Computed values

The (110) surface of tetragonal HgNa2O2 (I4/mmm, no. 139) was studied in r2SCAN+rVV10, where its electron affinity χ from a semilocal functional equals 2.95 eV and its VBM depth below vacuum (semi-local functional) equals 4.95 eV.
monoclinic Ni7PbGe12O32 (Cm, no. 8) was studied in r2SCAN+U, where its enthalpy of formation equals -1.63 eV per atom.
Within r2SCAN meta-GGA, interstitial H in Pd12Cu6Sn (R-3) is found to have a H binding energy (one added atom) of 0.09 eV, a ΔV_rel(H_i) of 2.9 Å3 and a change in total magnetic moment of the cell on adding one H atom of 0.00 Bohr magnetons.
The (012) surface of orthorhombic Sn2Pd2Sc (Pmmn, no. 59) was studied in r2SCAN meta-GGA, where its surface energy γ equals 1.10 J/m^2.
Within r2SCAN+rVV10, trigonal ordered Rb0.5Na2.5As (P3m1, no. 156) is found to have a computed band-gap energy of 0.28 eV.
The (10-10) surface of Sc2SnC (P63/mmc) was studied in RPBE (remark: on (10−10), nearest to C), where its E_ads(dissociated N2, adjacent fragments, RPBE) equals -0.98 eV.
NASICON-type Nb2P3O12 (face: (1 0 4)) was studied in r2SCAN+rVV10, with faces that a learned potential relaxed and DFT didn't, where its formation energy of a 5 nm nanoparticle from MLIP-relaxed slabs (no DFT relaxation) equals -2.514 eV per atom.
triclinic Te17Se12 (P1, no. 1) was studied in r2SCAN+rVV10, where its total magnetic moment per atom equals 0.00 μ_B/atom.
Within r2SCAN meta-GGA, rhombohedral Co3Ge2 (R-3m, no. 166) is found to have a shear modulus G of 84 GPa and a Young's modulus E of 213 GPa.
Within r2SCAN+U, Ca8CdZnFe6Si16O48 (C2) (remark: the magnetic order is undecided) is found to have a total magnetic moment per atom of 0.10 μ_B/atom.
orthorhombic ordered CdSe0.2S0.8 (Cmc21, no. 36) was studied in a search for surface states (r2SCAN), where its computed total in-gap energy width of surface states equals 0.00 eV, its computed extent of occupied surface states into the band gap equals 0.00 eV and its computed extent of unoccupied surface states into the band gap equals 0.00 eV.
monoclinic Bi5CsS8 (C2/m, no. 12) was studied in HSE06 hybrid DFT, where its total magnetic moment per atom equals 0.00 μ_B/atom.
Within r2SCANh, triclinic ZnHg3Mg8S12 (P1, no. 1) is found to have an enthalpy of formation of -1.26 eV per atom.
Bi12NiTa3O28 (P1) was studied in r2SCAN meta-GGA (remark: the magnetic order is undecided), where its total magnetic moment per atom equals 0.02 μ_B/atom.
Within r2SCAN meta-GGA, monoclinic InMg2PN4 (Pc, no. 7) is found to have a theoretical density of 4.33 g/cc, an E_hull (compound itself excluded from the hull) of 14 meV per atom and a cohesive energy of 4.40 eV per atom.
The (111) surface of tetragonal Zn2ScGe (P4/mmm, no. 123) was studied in r2SCAN+rVV10, where its workfunction equals 4.15 eV.
Within r2SCAN meta-GGA, the (001) surface of Hf2ZrAlN (Cmcm) is found to have a surface energy γ of 2.03 J/m^2.
orthorhombic ZnSrBaS3 (Pnma, no. 62) was studied in HSE06 hybrid DFT, where its enthalpy of formation equals -1.85 eV per atom.
Within the study of adsorption in HSE06 (starting from r2SCAN's structures), the (10-1) surface of YHf5N6 (C2/m) is found to have a CO adsorption energy (HSE06) of -1.287 eV.
tetragonal Al5AgTe8 (P-42m, no. 111) was studied in DD-r2SCANH with spin-orbit coupling, where its Eg^dir − Eg (DD-r2SCANH) equals 0.05 eV.
Within r2SCAN meta-GGA, monoclinic Ba2Ta6O21Te2 (C2/m, no. 12) is found to have an enthalpy of formation of -2.83 eV per atom.
Within r2SCAN meta-GGA, CeNiGe (P63/mmc) is found to have a theoretical density of 7.80 g/cc, an E_hull (compound itself excluded from the hull) of -33 meV per atom and a cohesive energy of 4.92 eV per atom.
NiTa2O6 (P42/mnm) was studied in r2SCAN+U+rVV10, where its total magnetic moment per atom equals 0.00 μ_B/atom.
TiCo6P4 (P-6m2) was studied in r2SCAN meta-GGA, where its shear modulus G equals 106 GPa and its Young's modulus E equals 276 GPa.
The (121) surface of orthorhombic Ag2GeSeS2 (Imm2, no. 44) was studied in r2SCAN+rVV10, where its surface energy γ equals 0.45 J/m^2.
Within HSE06 hybrid DFT, monoclinic bismuth scandate is found to have a total magnetic moment per atom of 0.00 μ_B/atom.
Within r2SCAN meta-GGA, the (11-2) surface of monoclinic CoTa2Si2 (C2/m, no. 12) is found to have a surface energy γ of 2.42 J/m^2.
cubic Mg6SiO8 (Fm-3m, no. 225) was studied in r2SCAN meta-GGA, where its bulk modulus K equals 159 GPa.
Within r2SCAN meta-GGA, the (111) surface of cubic Pd7Te (Fm-3m, no. 225) is found to have a molecular H2O adsorption energy (DFT, r2SCAN) of -0.43 eV.
Within r2SCAN meta-GGA, Sc5Rh2 (C2/c) is found to have an enthalpy of formation of -0.62 eV per atom.
tetragonal BeZnTe2 (I-42d, no. 122) was studied in r2SCAN meta-GGA, where its cell volume per atom equals 25.4 Å³ per atom.
Within r2SCAN meta-GGA, the (114) surface of tetragonal AlGa2Mn5 (I4/mmm, no. 139) is found to have a surface energy γ of 1.36 J/m^2.